r²SCAN run on Li2Y2US6 (C2/m) finished: nearest neighbours (U–S) = 2.67 Å, nearest neighbours (Y–S) = 2.71 Å, nearest neighbours (Li–S) = 2.72 Å
r²SCAN run on Fe2CuAl (I4/mmm, #139) finished: permittivity at 633 nm (ε1) = -6.7, permittivity at 633 nm (ε2) = 16
r²SCAN run on Sr2Ni5Zn5 (Pmmm, #47) finished: formation energy = -0.2 eV per atom
r2SCAN+rVV10 run on C24H28N2O6 (P-1, #2) finished: mean Bader basin volume (C) = 9.8 Å³, mean Bader basin volume (H) = 5.7 Å³, mean Bader basin volume (O) = 15.3 Å³, mean Bader basin volume (N) = 15.1 Å³
r²SCAN run on MgGa2TeO6 (C2/c, #15) finished: elastic constant (C11) = 192 GPa, elastic constant (C12) = 96.2 GPa, elastic constant (C13) = 81.4 GPa, elastic constant (C22) = 140 GPa, elastic constant (C23) = 54.9 GPa, elastic constant (C33) = 222 GPa
r²SCAN run on RbCaCuH4 (P21/m) finished: electron density of states mass = 1.6 m_e, effective density of conduction states at 300 K = 5.3e+19 per cm³, distance to the next conduction band = 0.21 eV, hole mass = 2.6 m_e, hole density of states mass = 4.6 m_e, effective density of valence states at 300 K = 2.5e+20 per cm³
r²SCAN run on Y2GeRuO8 (C2, #5) (remark: elastically unstable) finished: elastic constant (C44) = 59.4 GPa, elastic constant (C55) = 66.9 GPa, elastic constant (C66) = -3.6 GPa, elastic constant (C15) = 19.4 GPa, elastic constant (C25) = -1.5 GPa, elastic constant (C35) = -13.5 GPa
HSE run on Li3Tl3CrBr8 (C2/m) finished: theoretical least direct gap = 2.25 eV, theoretical band gap with spin-orbit coupling = 2.23 eV
r2SCAN+rVV10 run on NaGe3SbTe5 (R3m, #160) finished: field gradient Vzz (Na) = -0.21 ×10²¹ V/m², field gradient's asymmetry (Na) = 0.00, quadrupole coupling size (Na) = 0.538 MHz, highest NQR line (Na) = 0.269 MHz, field gradient Vzz (Sb) = 3.26 ×10²¹ V/m², field gradient's asymmetry (Sb) = 0.00
r²SCAN run on Nb2VMo3 (P4/mmm, #123) finished: states at the Fermi level per eV per atom of its element (Nb 4d) = 0.39, states at the Fermi level per eV per atom of its element (V 3d) = 0.63, states at the Fermi level per eV per atom of its element (Mo 4d) = 0.52
r²SCAN run on L21 Rh2MnAl finished: colour CIELAB (L*) = 76, colour CIELAB (a*) = 0.00, colour CIELAB (b*) = 1, colour CIELAB (C*) = 1
r2SCAN+U run on FrCoFeF6 (Imma, #74) finished: other spins edge below the valence band top = 0.48 eV, other spins edge above the conduction band bottom = 2.04 eV
r²SCAN run on Sc5RhIr4 (P4/mmm) finished: bulk modulus = 175 GPa
r²SCAN run on V5RhGa2 (P-4m2, #115) finished: nearest neighbours (V–V) = 2.32 Å, nearest neighbours (V–Rh) = 2.40 Å, nearest neighbours (V–Ga) = 2.63 Å
r²SCAN run on ZnSe3O9 (Cc) finished: formation energy = -0.7 eV per atom
r2SCAN+rVV10 run on HgI2Br8 (C2/m) finished: energy above hull = 52 meV/atom, cohesive energy = 1.54 eV/atom, density = 4.66 g/cm³, formation energy with spin-orbit coupling = -0.129 eV/atom